Computed values

PBEsol ΔSCF on r2SCAN+rVV10 geometries predicts that a C atom (bonded to 2 H and 2 C; one of 2 alike) of intact adsorbed BuSH on hydroxylated monoclinic HfO2(-111), with 2.3 terminal OH and 2.3 bridging OH per nm² (coverage 0.76 per nm²) (remark: not checked against measurements) has a core-level C 1s binding-energy shift (relative to C bonded to 2 H and 2 C in gaseous BuSH, the lower in binding energy of 2 such) of -0.85 eV.

DD-PBE0 on HSE06 geometries gives Au on Zr's site in monoclinic ZrO2 [P21/c] (charge +2, spin 1/2, about C1 symmetry, nucleus: Zr with 7 O at 2.03 to 2.28 Å, 2.17 Å from the atom with the most spin) (remark: the isotropic part lacks core polarization) an anisotropic component (A∥ − A_iso)/2 of the ⁹¹Zr hyperfine tensor of -0.45 MHz.

TASK predicts that interstitial H near the interface of SiO2 on Si0.5Ge0.5(001) strained to Si (host a-SiO2, depth from interface 1: 0.6 Å, bonded neighbors: 2 Si at q = +1, 1 Si at q = -1) (remark: one site in one model; shallow levels aren't counted; its rebonding leaves an atom further out short of a bond) has a q (E_VBM ≤ E_F ≤ E_CBM, Si0.5Ge0.5) of -1 e.

PBEsol predicts that antipolar orthorhombic (Pbca) ZrO2 with La on 12.5% of the cation sites and Mo on 6.25% of the cation sites (stress-free, one quasi-random Zr26La4Mo2O64 cell) (remark: not checked against measurements) has a min(a_pc, b_pc, c_pc) of 5.107 Å, an intermediate edge length of the pseudocubic cell of 5.142 Å and a pseudocubic long-axis length of 5.304 Å.

PBEsol gives the band of the bend of OH bonded to three La (mixed with the bend of OH bonded to two La; the 3rd highest in wavenumber of 3 such; 5 modes per cell) at the reacting site before the step O-H* + MoO2Cl2 → O-MoO2Cl* + HCl on La2O3(0001) (hexagonal, hydroxylated, 10.0 OH/nm²) (in-plane cell area of 1.2 nm²) (remark: such values missed their lab check in r2SCAN+rVV10; one of several forms of this termination; less sure, as it couples to atoms that were held) a harmonic vibrational frequency (intensity-weighted average) of 551 cm-1.

HSE06 gives a P_N-Ca_Ga pair in alpha-gallium nitride (charge 0, spin 1/2, about C3v symmetry, nucleus: Ga with 3 N at 1.91 to 1.95 Å and 1 P at 2.23 Å, 2.23 Å from the atom with the most spin, mean of 3 alike) (remark: the isotropic part lacks core polarization) an isotropic hyperfine parameter a(⁶⁹Ga) of -54.4 MHz and an anisotropic part (A∥ − a_iso)/2 of the ⁶⁹Ga hyperfine interaction of 1.49 MHz.

r2SCAN predicts that Ni at the Σ9 (221)[1-10] symmetric tilt boundary in body-centred cubic Mo (occupying Mo lattice sites, 3.36 solutes per nm²) has a min. Ni-Mo interatomic distance, d_min of 2.36 Å, a nickel solute charge by Bader partitioning of -0.72 e and a dilation normal to the GB plane relative to the clean GB of -0.22 Å.

r2SCAN with a full core hole gives an O atom (neighbours Ga at 1.81 Å (which has 4 O), Ga at 1.83 Å (4 O)) in Ga2O3 with an amorphous structure (melt-quench model no. 5, without defects, 1 eV smearing, energy calibration from the experimental ZnO peak position) (remark: such values missed their lab check; a learned potential made the glass) an oxygen K-edge XAS onset (0.25 Mb cross-section threshold) of 532.48 eV, an E_centroid (O K-edge XAS, 528–548 eV) of 538.45 eV, an oxygen K-edge absorption peak energy (1st of 4 peaks) of 534.5 eV, an O K-edge absorption peak energy (2nd of 4 peaks) of 537.0 eV, a hν at O K-edge XAS peak 3 of 4 of 539.9 eV and an energy of the 4th of 4 peaks in the oxygen K-edge X-ray absorption spectrum of 546.4 eV.

r2SCAN gives an ordered alloy with Sc on 1 of 4 Al sites in AlN [P63mc] (wurtzite structure, neutral Al3ScN4 cell of symmetry P3m1, Sc fills whole (0001) planes) (remark: a metastable form, as the cell has a lower one with no load) a lattice constant a_avg expressed for the parent unit cell of 3.194 Å and a mean cell parameter c, normalised to the host cell of 5.133 Å.

harmonic transition-state theory on rev-vdW-DF2 predicts that the reaction Cu(hfac)(cod)* → Cu(CF3C(O)CC(CF3)O)(cod)* + H* on Al/Cu-terminated θ-CuAl2(101) (cod: 1,5-cyclooctadiene, hfac: hexafluoroacetylacetonate) (remark: this method missed its lab check on barriers; the surface itself rearranges; the barrier may be too low, as DFT didn't follow the whole path; a much lower path may exist; it probably has a faster way to split) has a log10 k_fwd (s⁻¹) at 200 °C of -4.9, a log10 k_fwd (s⁻¹) at 300 °C of -1.6, a log10 k_fwd (s⁻¹) at 400 °C of 0.8, a log10 of the reverse reaction rate per site in s⁻¹ at unit coverages and 300 °C of 3.4 and a log10 of the reactive sticking coefficient at 300 °C of -0.1.

HSE06 ΔSCF predicts that an added Al atom (bonded to 5 O at 1.77 to 2.06 Å; 2.1 Å into the amorphous HfO2 from the interface) at an O vacancy with 2 Al in place of 2 Hf beside it (charge 0; 1.1 Å into the amorphous HfO2 from the interface) in a stack of amorphous HfO2 film on amorphous In3GaZn2O8 (remark: atoms' shifts narrowly missed their lab check; one small model of the interface; includes a wider rearrangement of the stack; atoms move off their sites) has a core-level Al 2p binding energy (on a scale that puts the mean O 1s line of the amorphous HfO2 at 531 eV, calibrated to one measured line of each element) of 74.47 eV.

ωB97X-D3(BJ) predicts that the gas-phase abstraction Co(Me-amd)2 + CH3 → Co(CH3NC(CH3)NCH2)(Me-amd) + CH4 (Me-amd: N,N'-dimethylacetamidinate) has an entropy change from separated reactants to the triplet-path TS at 298 K and 1 bar of -136.2 J/(mol K) and a zero-point energy contribution to the activation enthalpy relative to the separated reactants on the triplet pathway of -0.5 kJ/mol.

HSE06 predicts that a F_i-Zn_In pair in bixbyite indium oxide [Ia-3] (charge -1, spin 1/2, on the In site with 6 O at a mean 2.18 Å, about C1 symmetry, nucleus: In with 1 F at 2.15 Å and 6 O at 2.15 to 2.28 Å, 2.2 Å from the atom with the most spin) (remark: the isotropic part lacks core polarization) has an A_iso(¹¹⁵In) of -71.5 MHz and an anisotropic ¹¹⁵In hyperfine interaction constant b (A∥ = a + 2b) of -1.19 MHz.

r2SCAN gives Ru substituting for Ni at the coincidence interface of NiAl(110) with Ru(0001) (one impurity atom per 0.93 nm², near-coincidence match of 8:15 surface cells, in-plane rotation 30°, misfit accommodated by straining the ruthenium -0.2% and -2.2%) (remark: this method missed its lab check; an idealized interface, with no sites tried inside the Ru; the conductor would break within itself first) a Rice-Wang strengthening energy per solute atom (positive = strengthening, negative = embrittling), solute remaining on the NiAl surface of 0.16 eV and a segregation-induced change in W_sep per unit area (solute staying on the NiAl fracture surface) of 0.03 J m⁻².

r2SCAN predicts that an O atom (bonded to 1 In, 1 Ga and 1 Zn; 2.79 Å from the defect) at an O vacancy with one H 2.1 Å away (charge -1; as H on metal; the missing O was bonded to 2 In and 1 Ga; the metals nearest to the vacant site are Ga at 1.5 Å, In at 1.7 Å, In at 2.3 Å, Ga at 3.8 Å and In at 3.9 Å) in amorphous multicomponent oxide with In, Ga and Zn cations in a mole ratio of 2:1:1 (remark: such values missed their lab check; a learned potential made the glass; metals trap two of the electrons, and in HSE06 such forms are almost never as stable as charge +1) has a ¹⁷O quadrupolar coupling constant C_Q of 4.86 MHz and an electric-field-gradient (EFG) asymmetry η of 0.50.

r2SCAN gives a S_O center in hexagonal germanium dioxide (total magnetic moment 0 μB for q = +2 and 1 μB for q = +1, metastable configuration at q = +2) (remark: the same atoms are lower as another defect; the carrier changes its orbital on the way; one vibration describes it poorly; from an extrapolated curve; such barriers missed their lab check, and real ones can be far lower) a Marcus hole-capture barrier, q = +1 of 0.51 eV.

r2SCAN+rVV10//rev-vdW-DF2 predicts that CH3CH2CHC* on Ir(100) (remark: the same calculation in rev-vdW-DF2 missed its lab check) has a formation energy referenced to gas-phase CH4 and H2 of 2.44 eV.

PBE0-D3(BJ)//ωB97X-D3(BJ) gives the gas-phase dissociation WO2(NEt2)2 → WO(NEt2)2 + O (remark: not checked against measurements) a bond dissociation energy D_0 of 7.17 eV.

r2SCAN gives an O atom (bonded to 2 In and 2 Ga; 2.64 Å from the defect) at an O vacancy holding one H (charge +1; as H on metal; the missing O was bonded to 3 Ga; nearest metals Ga at 1.9 Å, Ga at 2.3 Å, Ga at 2.7 Å, Ga at 2.9 Å and Ga at 2.9 Å) in amorphous In-Ga oxide (In:Ga = 1:2) (remark: such values missed their lab check; a learned potential made the glass) a ¹⁷O quadrupolar coupling constant C_Q of -1.54 MHz and an electric-field-gradient (EFG) asymmetry η of 0.53.

rev-vdW-DF2 predicts that interstitial N beneath the mixed Si/Ti-terminated (131) surface of C54 TiSi2 (axes a < b < c, the most weakly bound atom of an adsorbed layer of 5.4 N atoms/nm² (4 per cell), with the others left on the surface, most stable site up to 2.15 Å deep) (remark: metastable, as a structure with a displaced host atom lies lower) has a maximum host-atom displacement induced by all N atoms in the cell of 0.73 Å and a total strain energy of the substrate in the simulation cell, arising from all its N atoms of 1.77 eV.

RPBE//rev-vdW-DF2 gives the reaction 1/2 [ScBr3]2(g) + 4 SiCl4(g) + 7/2 H2(g) → ScSi(s) + 3 SiBrCl3(g) + 7 HCl(g) (remark: this method missed its lab check, putting depositions too far uphill) an electronic energy of reaction of 6.44 eV, a reaction free energy ΔG(T = 200 °C, p_i = 1 bar for each gas) of 4.83 eV, a reaction free energy ΔG(T = 300 °C, p_i = 1 bar for each gas) of 4.49 eV and a reaction free energy ΔG(T = 400 °C, p_i = 1 bar for each gas) of 4.16 eV.

HSE06 at r2SCAN's lattice predicts that a Ti_Hf-B_Si pair in zircon-type hafnium silicate (-1 charge state, C_2v configuration) has an average distance between the defect B atom and 4 neighboring O atoms of 1.498 Å.

ωB97M-V//ωB97X-D3(BJ) gives gaseous MnCp(CO)(N2)⁺ (cation of: carbonyl(cyclopentadienyl)(dinitrogen)manganese) (remark: a ground state's spin is unsure) a ground-state spin multiplicity (2S + 1) of 6.

RPBE//rev-vdW-DF2 gives surface decomposition of CH2NH2* to CH2NH* + H* on the Al termination of Ni2Al3(10-11) (remark: not checked against measurements) a reaction energy at infinite separation of the adsorbed species of -0.28 eV.

PW6B95-D3(BJ)//ωB97X-D3(BJ) gives the prereaction complex for gas-phase formation of W(OH)3Cl2 and HCl from W(OH)2Cl3 and H2O by protonolysis (doublet state) (remark: not checked against measurements; strong spin-orbit coupling is left out) an enthalpy at 298 K with respect to the infinitely separated reactants of -63.8 kJ/mol.

rev-vdW-DF2//r2SCAN+rVV10 gives the ligand transfer F* + GaCl3 → Cl* + GaFCl2, which hands Cl to a top Al atom (originally bonded to 2 O and 2 F) on amorphous Al2O3 (7.2 F nm⁻²) (surface area of 1.11 nm² per cell) (remark: r2SCAN+rVV10 missed its lab check on barriers; a higher saddle may lie on the way; a lower path may exist; one patch of a glass that a learned potential made; the surface is metastable, as it has a lower form) an intrinsic activation energy (relative to the adsorbed reactant) of 0.99 eV, an energy of the transition state relative to the isolated reactants of -0.22 eV, an energy barrier of the back reaction from the adsorbed products of 0.00 eV and a largest cumulative energy rise from any state to a later one on the reaction and desorption pathway of 1.80 eV.

transition-state theory on HSE06-D3(BJ)//r2SCAN+rVV10 predicts that the etch step (*N)2SiF2 + H(g) → (*N)SiF2• + *NH (H• breaking the Si-N back bond, from the N side; once the site has reacted with 1 HF) on a-Si3N4 (4.3 F nm⁻², 4.3 NH nm⁻²) (initial-state bond distances from one Si at the site: 1.58 and 1.58 Å to F, 1.72 and 1.74 Å to N, with the 1.74 Å bond breaking, surface cell of 1.16 nm²) (remark: this method missed its lab check on barriers; a lower path may exist; its edge-sharing tetrahedra may be unusually reactive; one patch of a glass that a learned potential made; one site of one small amorphous model; semilocal DFT tends to lower or remove radicals' barriers; the surface is metastable, as it has a lower form) has a base-10 logarithm of the reaction rate in s⁻¹ per unoccupied site, starting from the gaseous reactant at 1 Torr and 25 °C of -18.5, a base-10 logarithm of the reaction rate in s⁻¹ per unoccupied site, starting from the gaseous reactant at 1 Torr and 250 °C of -8.4 and a base-10 logarithm of the reaction rate in s⁻¹ per unoccupied site, starting from the gaseous reactant at 1 Torr and 600 °C of -3.0.

r2SCAN+rVV10 predicts that the band of the up-and-down vibration of H bonded to three Ru (mixed with the in-plane vibration of H bonded to three Ru; one mode per cell) at the reacting site before the step Me* + H* → CH4 (earlier: CH4 dissociates at a bond to H) on pristine Ru(0001) slab (in-plane cell area of 1.0 nm²) (remark: not checked against measurements) has an out-of-plane IR intensity per cell of 0.2 km/mol.

B3LYP-D4/C-PCM predicts that the fourth transition state in the aqueous cleavage of the W-N bond of WO2(OH)-NHWO2OH (a cluster model of the oxidised surface of a nitride of W) by HO2⁻ (keeping its O-O bond) (3 further explicit waters, etchant at 1 mol/L, a path on which the metal first binds the new group; at this point: W-N breaks) has a distance between the central W and the leaving N of 3.128 Å and a magnitude of the imaginary wavenumber of 60 cm-1.

B2GP-PLYP-D3(BJ)//ωB97X-D3(BJ) predicts that electron-impact ion-pair formation from gas-phase TeH(NiPr2) giving Te(NiPr2)⁺ and H⁻ (remark: not checked against measurements; a ground state's spin is unsure) has a 0 K thermochemical threshold energy of 8.85 eV.

optB88-vdW//rev-vdW-DF2 predicts that SiCl2OCH3* dissociation to SiClOCH3* + Cl* over Si-terminated HfSi(210) (lattice constants b < c < a) (remark: the same calculation in rev-vdW-DF2 missed its lab check) has an activation barrier relative to the adsorbed reactant of 0.03 eV.

G0W0@ωB97X-D3(BJ)//ωB97X-D3(BJ) gives gaseous CFBr3 (name: tribromofluoromethane) a negative of the energy of occupied level 7 relative to vacuum, counted from the highest, degenerate levels grouped of 17.9 eV.